Calculated properties

Formula; Symmetry; System; Theory; Remark; Result
Si(111) with a monolayer of Br (one on each outermost Si atom); -; etch step (*Si)3SiBr + H2O(g) → (*Si)3Si(OH) + HBr(g) (H2O replacing Br), 1.15 nm² surface cell; HSE06-D3(BJ)//r2SCAN+rVV10; its k-points omit Γ, so the gap may be too wide; "calculated electronic gap of the starting thin slab model, counting surface states 1.71 eV; highest occupied orbital energy of the initial slab on the absolute vacuum scale -6.01 eV; vacuum-referenced lowest unoccupied eigenvalue of the slab prior to the step -4.29 eV; calculated band gap of the thin slab at the transition state, including surface states 1.70 eV; calculated E_LUMO − E_HOMO of the reacted thin slab (surface states counted, any gas product removed) 1.72 eV; position of the slab's highest occupied electronic level after the step and loss of any gaseous product (vacuum level set to zero) -5.98 eV"
bare In0.5Ga0.5As(110); -; "Cl atom (in ClH2Si; bonded to Si) of reacted SiH2Cl2 (split into ClH2Si (on As) and Cl (on Ga)), coverage 0.69 per nm²"; HSE06 ΔSCF on r2SCAN+rVV10 geometries; "its lab check passed, but had no case like this; the alloy is an ordered stand-in; other products may be lower"; Cl 2p3/2 binding energy (referenced to the vacuum level of the adsorbate-free surface, calibrated to one measured line) 204.83 eV
SiH3CH3* splitting into CH3* and SiH3* on the (111) facet of C54-TiSi2, Si-terminated, with 10.3 Cl per nm² preadsorbed; -; surface cell area 1.36 nm²; r2SCAN+rVV10//rev-vdW-DF2; "the same calculation in rev-vdW-DF2 missed its lab check on clean surfaces' barriers; the surface itself rearranges; the layer rearranges into a lower form than its reference; the layer has a lower arrangement that the search missed; the barrier may be too high, as the path starts above the reactants' lowest state; counts from the reactant's rearranged layer; the top may be too high, as its layer is in a higher form than the reactant's; may include a further rebuilding of the surface"; forward barrier Ea,fwd, referenced to the adsorbed reactant 2.97 eV
monoclinic Ga2O3; -; indium–sulfur complex (In(Ga)–S(O)), charge +1, spin 1/2, on the O site with 3 Ga at a mean 1.91 Å and the Ga site with 6 O at a mean 2.00 Å, about C1 symmetry, nucleus: Ga with 6 O at 1.92 to 2.06 Å, 3.17 Å from the atom with the most spin; DD-PBE0 on HSE06 geometries; this charge is never the stable one; "⁶⁹Ga quadrupolar coupling constant CQ 10.4 MHz; atomic spin population (Voronoi partitioning) -0.004 electrons"
Ga atom at the Cu/Ta2N coincidence interface with Cu(111) parallel to Ta-terminated trigonal Ta2N(0001); -; most stable site, solute coverage 1 atom per 0.72 nm², 13:9 coincidence cell, 13.9° rotation, Ta2N strained -1.2% and -1.2%; DFT (r2SCAN); an idealized interface, with no sites tried inside the Ta2N; "nearest Cu neighbor distance of the Ga solute 2.40 Å; nearest Ta neighbor distance of the Ga solute 2.72 Å; net Bader charge of the Ga solute -0.03 e; Voronoi atomic volume of segregated Ga 12.8 Å³"
wet-chemical scission of the hafnium silicate model compound Si(OH)3–OHf(OH)3 at its Si–O linkage by F⁻ in aqueous medium; -; 3 extra explicit H2O, [etchant] = 1 M, associative pathway; ωB97M-V/C-PCM//B3LYP-D4; "this method missed its lab check; includes the metal's uptake of water; the metal may hold too few waters; forms with a further bridge, which can be much lower, were left out"; "G(TS1) − G(separated reactants) for Si–F formation at 25 °C -40.5 kJ/mol; Gibbs energy change from the separated reactants to the first intermediate (adduct) at 25 °C -46.1 kJ/mol; G(TS2, 2 H transfers) − G(separated reactants) at 25 °C -15.4 kJ/mol; ΔG of the second intermediate vs. separated reactants (adduct, 25 °C) -50.8 kJ/mol; G(TS3, Si-O breaking) − ΣG(isolated reactants) at 25 °C -30.4 kJ/mol"
SiGe (F-43m) with 6.25% of the Si atoms replaced by Be (1.5×10²¹ cm⁻³); -; chemically ordered alloy, periodic neutral impurities, r2SCAN lattice of the undoped host, spin-orbit coupling neglected; HSE06 on r2SCAN geometries; "not checked against measurements; the Fermi level is uncertain"; "depth of the Fermi level below the VBM 0.723 eV; height of the conduction-band minimum (CBM) above the Fermi energy 1.641 eV"
Cu; Fm-3m, #225; substitutional-interstitial V-N pair (V on the Cu site), cell with 108 lattice sites, defect–defect distance 4.08 Å, 1 bridging host atom, N 6-fold coordinated to Cu; RPBE on rescaled r2SCAN geometries; "not checked against measurements; may not be converged with the k-mesh"; E_bind (> 0 attractive, < 0 repulsive) 0.023 eV